Simulation summary

## the (22-43)[1-100] symmetric tilt grain boundary in hcp Zr
r²SCAN results
remark: this method missed its lab check; may depend on the cell's size
GB energy: 0.611 J/m²
interfacial excess volume per unit area: 0.07 Å

## Si_Ta in a-Ta50Si20N30, averaged over sites
PBEsol on r²SCAN geometries results
remark: not checked against measurements; a learned potential made the glass; some hops end in hardly any well; sites were chosen for an easy hop of the host's atom
barrier to jump into a neighbouring Ta vacancy: 0.98 eV

## HfO2(001) (monoclinic, fluorinated, bridging F: 7.6 nm⁻²), F atom (bonded to Si, and to Hf of the surface; one of 2 alike) of intact adsorbed SiF4, adsorbed at an areal density of 0.95/nm²
r²SCAN ΔSCF on r²SCAN+rVV10 geometries results
remark: its lab check passed, but had no case like this; one of several forms of this termination; the surface is metastable, as it has a lower form; at best metastable, as a reacted form is lower
F 1s BE (vs. E_vac of the adsorbate-free surface, one-point calibration to experiment): 691.46 eV

## NH2/H-terminated AlN(10-10) (one NH2 on each surface Al, one H on each surface N), band of the Al-N stretch of NH2 bonded to Al (mixed with the motion of the slab's own bonds; the lower in wavenumber of 2 such; 5 modes per cell) at the reacting site before the step N-H* + MoO2Cl2 → N-MoO2Cl* + HCl, in-plane cell area of 0.9 nm²
r²SCAN+rVV10 results
remark: not checked against measurements
infrared intensity per cell for polarization perpendicular to the surface: 0.2 km/mol

## a-InGaZnO (In:Ga:Zn = 1:3:2), O atom (bonded to 1 In, 1 Ga and 1 Zn; 3.31 Å from the defect) at an O vacancy (charge 0; the missing O was bonded to 1 In, 1 Ga and 2 Zn; nearest metals In at 1.5 Å, Zn at 1.8 Å, Ga at 2.0 Å, Zn at 2.5 Å and Ga at 3.6 Å)
HSE06 on r²SCAN geometries results
remark: such values missed their lab check; a learned potential made the glass
¹⁷O quadrupolar coupling constant C_Q: 5.44 MHz

## rutile (TiO2), gold dopant on a titanium site, μ_tot(q = -1) = 0 μB, μ_tot(q = -2) = 1 μB
HISS results
remark: depends on the cell's size; a lower state was found; such values missed their lab check
E_rel (q = -1, from the q = -2 geometry): 1.29 eV
Huang–Rhys factor for lattice relaxation after the charge-state change -2 → -1, evaluated in charge state -1: 20
effective vibrational quantum ħΩ at charge -1 along the generalized coordinate Q between charge states -1 and -2: 59 meV
E_rel (q = -2, from the q = -1 geometry): 1.19 eV
Huang–Rhys factor for lattice relaxation after the charge-state change -1 → -2, evaluated in charge state -2: 20
effective vibrational quantum ħΩ at charge -2 along the generalized coordinate Q between charge states -1 and -2: 53 meV

## polar orthorhombic (Pca21) HfO2 with La on 6.25% of the cation sites and compensating vacancies on 1.56% of the O sites, (001) film at +1% biaxial strain, one quasi-random Hf30La2O63 cell, uniform polarization reversal with oxygen crossing the cation planes, through Pbcm
LDA results
remark: the same calculation in r2SCAN+rVV10 missed its lab check; real films switch at far lower fields
intrinsic switching field from the maximum slope of the energy path, forward: 17.7 MV/cm
intrinsic coercive field from the maximum slope of the switching path, backward: 17.5 MV/cm

## the gas-phase oxidative addition MoCl4 + GeH4 → MoH(GeH3)Cl4
r²SCAN-D4//ωB97X-D3(BJ) results
remark: the same calculation in ωB97M-V missed its lab check on transition metals' reaction enthalpies
ΔH_rxn at 298 K: 105.2 kJ mol⁻¹

## SrF2 (Fm-3m), fluorite-type structure, in tension along [100], other stresses relaxed
r²SCAN results
remark: past the first instability in r2SCAN
shortest F–F bond length at peak stress among bonds present in the unstrained crystal: 2.86 Å
d_max(F–F) at peak stress over the neighbour pairs of the undeformed lattice: 4.34 Å
min. Sr-F distance at max. stress (neighbors defined at zero strain): 2.97 Å
length of the longest original Sr–F bond at the stress maximum: 2.97 Å

## initially bare tetragonal SrTiO3(001), SrO-ended, after replacing 7.4 O per nm² by 2 F each, removal of one surface atom as TiF4(g), 1.21 nm² cell
rev-vdW-DF2//r²SCAN+rVV10 results
remark: not checked against measurements; a rebuilt layer, which a real surface needn't reach; an upper bound
lowest removal energy found among the sites, with any ligands supplied by the surface: 4.92 eV

## clean Si(001)-2×1, band of the wag of GeH2 bonded to Ge (mixed with the rock of GeH2 bonded to Ge; the lower in wavenumber of 2 such; one mode per cell) at the reacting site after the step Ge2H6(g) → Ge2H5* + H* (at the two atoms of one dimer (bare Si and bare Ge)), 2.4 nm² cell
r²SCAN+rVV10 results
remark: the product may have lower forms
harmonic frequency: 482 cm⁻¹
ν̃_harm with H replaced by ²H: 346 cm⁻¹

## rhombohedral perovskite LaAlO3, vanadium dopant on an aluminum site, μ_tot(q = +2) = 0 μB, μ_tot(q = +1) = 1 μB
HISS results
remark: such values missed their lab check
vertical emission energy for radiative electron capture at charge state +2: 3.55 eV
vertical photoionization energy for electron emission from charge state +1: 5.60 eV
vertical emission energy for radiative capture of a hole by the defect in charge state +1: 0.56 eV
vertical excitation energy from the VBM to the defect level, initial charge state +2: 2.61 eV